DFT results

Compound; System; Theory; Remark; E_segr vs the solute in its ground-state site in bulk Ir (<0 = bound) [eV]
C diffusion in fcc Ir along the Σ3 (111) symmetric tilt grain boundary with tilt axis [1-10]; -; DFT (PBEsol); the same calculation in r2SCAN missed its lab check; 0.01
H diffusion along the coincidence interface of Ir(111) with O-terminated α-quartz SiO2(0001); surface cell ratio 13:4, misorientation 13.9°, ε1 = -0.4% and ε2 = -0.4% in SiO2; DFT (PBEsol); "the same calculation in r2SCAN missed its lab check; an idealized interface"; -2.14
S diffusion along the coincidence interface of Ir(111) with Al-terminated α-Al2O3(0001); matched at 3:1 surface cells, rotated by 30°, Al2O3 strained by -1.1% and -1.1%; RPBE; "the same calculation in r2SCAN missed its lab check; an idealized interface; the cell's two interfaces act on each other across the thin layer"; -1.40